First-principles data

Si(100)-(2×1), with one H on each dimer atom, band of the Si-H stretch of SiH bonded to three Si (one mode per cell) at the reacting site after the step Si-H* + HfI4 → Si-HfI3* + HI, 1.2 nm² cell
functional: rev-vdW-DF2
remark: not checked against measurements; the product may have lower forms
IR band intensity per simulation cell (electric field along the surface normal): 6.0 km/mol

(101)-oriented alpha-cristobalite SiO2 with 4.9 Q3 Si-OH surface sites per nm², band of the Si-O stretch of OH bonded to Si (mixed with the bend of OH bonded to Si; motion of the slab's own bonds; the lower in wavenumber of 2 such; 7 modes per cell), computational cell 1.6 nm² in area
functional: DFT-PBEsol
remark: not checked against measurements; rough, from few k-points
IR intensity per cell summed over both in-plane directions: 1100 km/mol